DFT results

Compound; Case; Theory; Remark; Result
P-4m2 phase of Si3Ge with nitrogen substituted for 2.08% of its germanium atoms (2.5×10²⁰ dopants per cm³); chemically ordered alloy, supercell of neutral dopants, lattice constants from undoped r2SCAN, m dopant site, SOC not included; r2SCAN meta-GGA; "not checked against measurements; another form is close in energy, and other methods may prefer it"; "shift of the valence band maximum on doping, referenced to the host atomic cores -0.012 eV; unfolded spectral weight of the valence band maximum 94 %; N character of the VBM 0.6 %; valence band edge spin splitting (minority minus majority) -0.007 eV; doping-induced conduction band edge shift (aligned at the host cores) -0.021 eV; CBM spectral weight 66 %"
2H-stacked MoS2 (P63/mmc) in which antimony substitutes for 1% of the sulfur atoms (impurity density 3.7×10²⁰ cm⁻³); bulk layered structure, periodically repeated neutral impurities, r2SCAN+rVV10 lattice of the pure host, spin-orbit coupling not included; TASK on r²SCAN+rVV10 geometries; not checked against measurements; "shift of the valence band maximum on doping, referenced to the host atomic cores 0.046 eV; unfolded spectral weight of the valence band maximum 97 %; Sb character of the VBM 1.5 %; doping-induced conduction band edge shift (aligned at the host cores) 0.000 eV; CBM spectral weight 97 %; Sb character of the CBM 0.3 %"
substitutionally C-doped InAlP2 (P-4m2, 1.56% of P sites, 3.4×10²⁰ cm⁻³); ordered alloy phase, periodic dopants in the neutral charge state, undoped r2SCAN lattice vectors, spin-orbit effects omitted; TASK on r²SCAN geometries; not checked against measurements; "shift of the valence band maximum on doping, referenced to the host atomic cores 0.037 eV; unfolded spectral weight of the valence band maximum 99 %; C character of the VBM 1.7 %; doping-induced conduction band edge shift (aligned at the host cores) 0.024 eV; CBM spectral weight 99 %; C character of the CBM 1.2 %"
crystalline SiGe (F-43m) containing 6.25 Cd_Ge impurities per hundred Ge sites (1.5×10²¹ cm⁻³); ordered alloy phase, periodic dopants in the neutral charge state, undoped r2SCAN lattice vectors, spin-orbit effects omitted; HSE06 on r²SCAN geometries; not checked against measurements; "shift of the valence band maximum on doping, referenced to the host atomic cores 0.547 eV; unfolded spectral weight of the valence band maximum 73 %; Cd character of the VBM 11 %; doping-induced conduction band edge shift (aligned at the host cores) 0.151 eV; CBM spectral weight 95 %; Cd character of the CBM 2.7 %"
F-43m InSb containing 2.3×10²⁰ cm⁻³ of Bi_Sb defects (1.56% of Sb sites); periodic dopant array, charge state q = 0, cell fixed to the undoped r2SCAN+rVV10 lattice, no SOC; TASK on r²SCAN geometries; not checked against measurements; "shift of the valence band maximum on doping, referenced to the host atomic cores 0.009 eV; unfolded spectral weight of the valence band maximum 100 %; Bi character of the VBM 1.5 %; doping-induced conduction band edge shift (aligned at the host cores) -0.015 eV; CBM spectral weight 100 %; Bi character of the CBM 0.9 %"
In-site-doped In2O3 (Ia-3) with [Pb]/([Pb] + [In]) = 1.56% (4.8×10²⁰ cm⁻³); periodic supercell, dopant charge state q = 0, site next to 6 O, undoped r2SCAN cell parameters, site point group 2, SOC not included; TASK on r²SCAN geometries; "not checked against measurements; another form is close in energy, and other methods may prefer it; its carriers are neither clearly free nor bound"; "shift of the valence band maximum on doping, referenced to the host atomic cores -0.013 eV; unfolded spectral weight of the valence band maximum 100 %; Pb character of the VBM 0.0 %"
P-4m2 phase of GaAlAs2 with beryllium substituted for 3.12% of its gallium atoms (3.4×10²⁰ dopants per cm³); ordered alloy phase, periodic dopants in the neutral charge state, undoped r2SCAN lattice vectors, spin-orbit effects omitted; TASK on r²SCAN geometries; not checked against measurements; "shift of the valence band maximum on doping, referenced to the host atomic cores 0.043 eV; unfolded spectral weight of the valence band maximum 99 %; Be character of the VBM 0.4 %; doping-induced conduction band edge shift (aligned at the host cores) 0.048 eV; CBM spectral weight 98 %; Be character of the CBM 0.2 %"
F-43m InAs containing 2.8×10²⁰ cm⁻³ of Y_In defects (1.56% of In sites); periodic dopant array, charge state q = 0, cell fixed to the undoped r2SCAN+rVV10 lattice, no SOC; r2SCAN meta-GGA; not checked against measurements; "shift of the valence band maximum on doping, referenced to the host atomic cores -0.030 eV; unfolded spectral weight of the valence band maximum 98 %; Y character of the VBM 1.0 %; doping-induced conduction band edge shift (aligned at the host cores) 0.045 eV; CBM spectral weight 97 %; Y character of the CBM 0.3 %"